[LDA] perovskite CaTiO3 with 1 Ti replaced by Sc and 1 O by F in a supercell of 8 formula units, lowest arrangement found, stress-free, space group P1, pseudocubic axes a ≤ b ≤ c (remark: the same calculation in PBEsol on the r2SCAN+rVV10 structure missed its lab check): ε∞,aa = 5.87, electronic dielectric constant ε∞ along b = 5.92, optical permittivity ε∞ along c = 5.71